{"compound": "PdCu5Zn6", "space_group": "Cmmm", "method": "r2SCAN", "real permittivity ε′ at 633 nm": -16, "imaginary part of the relative permittivity at 633 nm": 2.2}
{"compound": "C4 Sc1 Ta4", "space_group": "I4/m", "method": "r2SCAN", "real permittivity ε′ at 633 nm": 1.8, "imaginary part of the relative permittivity at 633 nm": 18}
{"compound": "Ba4PtAu2", "space_group": "C2/m", "method": "r2SCAN", "real permittivity ε′ at 633 nm": -4.5, "imaginary part of the relative permittivity at 633 nm": 6.7}
{"compound": "WGe2", "space_group": "Pnma", "method": "r2SCAN", "real permittivity ε′ at 633 nm": 22, "imaginary part of the relative permittivity at 633 nm": 10}
{"compound": "P1 Se3 Te3 Y8", "space_group": "R-3m", "method": "r²SCAN+rVV10", "real permittivity ε′ at 633 nm": -2.7, "imaginary part of the relative permittivity at 633 nm": 9.5}
{"compound": "Cd1 Pt5 Sb1", "space_group": "P4/mmm", "method": "r2SCAN", "real permittivity ε′ at 633 nm": -12, "imaginary part of the relative permittivity at 633 nm": 31}
{"compound": "Al3 Ca2 Ir2 Zn1", "space_group": "Cm", "method": "r2SCAN", "real permittivity ε′ at 633 nm": -7.5, "imaginary part of the relative permittivity at 633 nm": 14}
{"compound": "In2 Ir1 Y1", "space_group": "Cmcm", "method": "r2SCAN", "real permittivity ε′ at 633 nm": 2.4, "imaginary part of the relative permittivity at 633 nm": 18}
{"compound": "Cd4 Hg1 Li5", "space_group": "P4/mmm", "method": "r2SCAN", "real permittivity ε′ at 633 nm": -20, "imaginary part of the relative permittivity at 633 nm": 14}
{"compound": "Zr2MoCu", "space_group": "Fm-3m", "method": "r2SCAN", "real permittivity ε′ at 633 nm": -10, "imaginary part of the relative permittivity at 633 nm": 26}
{"compound": "CaIr4Ge2", "space_group": "P42/mnm", "method": "r2SCAN", "real permittivity ε′ at 633 nm": 8.6, "imaginary part of the relative permittivity at 633 nm": 24}
{"compound": "Al1 In3 Pt12", "space_group": "P4/mmm", "method": "r2SCAN", "real permittivity ε′ at 633 nm": 5.5, "imaginary part of the relative permittivity at 633 nm": 40}
{"compound": "ScMgAgGa", "space_group": "F-43m", "method": "r2SCAN", "real permittivity ε′ at 633 nm": -1.1, "imaginary part of the relative permittivity at 633 nm": 13}
{"compound": "NbMnGaC", "space_group": "P-3m1", "method": "r2SCAN", "real permittivity ε′ at 633 nm": 6.4, "imaginary part of the relative permittivity at 633 nm": 22}
{"compound": "Rb2Zn3ScF12", "space_group": "R-3m", "method": "r2SCAN", "real permittivity ε′ at 633 nm": 1.6, "imaginary part of the relative permittivity at 633 nm": 0.53}
{"compound": "Hf1 Ir2 Ti1 Y1", "space_group": "I-4m2", "method": "r2SCAN", "real permittivity ε′ at 633 nm": 0.22, "imaginary part of the relative permittivity at 633 nm": 18}
{"compound": "CuGa2", "space_group": "I4/mcm", "method": "r2SCAN", "real permittivity ε′ at 633 nm": -17, "imaginary part of the relative permittivity at 633 nm": 31}
{"compound": "C1 La2 P2 Ru2", "space_group": "C2/m", "method": "r2SCAN", "real permittivity ε′ at 633 nm": 2.2, "imaginary part of the relative permittivity at 633 nm": 18}
{"compound": "Ni3 Ru1 Ti8", "space_group": "P4/mmm", "method": "r2SCAN", "real permittivity ε′ at 633 nm": 1.8, "imaginary part of the relative permittivity at 633 nm": 25}
{"compound": "LaMgIr", "space_group": "P-62m", "method": "r2SCAN", "real permittivity ε′ at 633 nm": 0.24, "imaginary part of the relative permittivity at 633 nm": 20}
{"compound": "As3 Ir4 La2 Mg1", "space_group": "P-4m2", "method": "r2SCAN", "real permittivity ε′ at 633 nm": 9.1, "imaginary part of the relative permittivity at 633 nm": 17}
{"compound": "Cu1 Ga2 Y1", "space_group": "Cmcm", "method": "r2SCAN", "real permittivity ε′ at 633 nm": 3.7, "imaginary part of the relative permittivity at 633 nm": 25}
{"compound": "Pt6SnBi", "space_group": "P4/mmm", "method": "r2SCAN", "real permittivity ε′ at 633 nm": 12, "imaginary part of the relative permittivity at 633 nm": 36}
{"compound": "Sc1 Te1 Zn1", "space_group": "R-3m", "method": "r²SCAN+rVV10", "real permittivity ε′ at 633 nm": 10, "imaginary part of the relative permittivity at 633 nm": 7.8}
{"compound": "Cu1 In1 La2", "space_group": "Fm-3m", "method": "r2SCAN", "real permittivity ε′ at 633 nm": -0.03, "imaginary part of the relative permittivity at 633 nm": 19}
{"compound": "Fe4 Pd1 Zr1", "space_group": "F-43m", "method": "r2SCAN", "real permittivity ε′ at 633 nm": -5.3, "imaginary part of the relative permittivity at 633 nm": 28}
{"compound": "La3 Si2", "space_group": "Immm", "method": "r2SCAN", "real permittivity ε′ at 633 nm": -0.61, "imaginary part of the relative permittivity at 633 nm": 17}
{"compound": "Au2ZnSb", "space_group": "R-3m", "method": "r2SCAN", "real permittivity ε′ at 633 nm": -25, "imaginary part of the relative permittivity at 633 nm": 22}
{"compound": "B4 Th1 W1", "space_group": "Cmmm", "method": "r2SCAN", "real permittivity ε′ at 633 nm": 9.0, "imaginary part of the relative permittivity at 633 nm": 16}
{"compound": "Ba2PdAg2", "space_group": "C2/m", "method": "r2SCAN", "real permittivity ε′ at 633 nm": -1.4, "imaginary part of the relative permittivity at 633 nm": 11}
{"compound": "Au1 Ba3 Rh1", "space_group": "P21/m", "method": "r2SCAN", "real permittivity ε′ at 633 nm": 2.6, "imaginary part of the relative permittivity at 633 nm": 13}
{"compound": "Nb3 Ni2", "space_group": "I4/mmm", "method": "r2SCAN", "real permittivity ε′ at 633 nm": 5.0, "imaginary part of the relative permittivity at 633 nm": 29}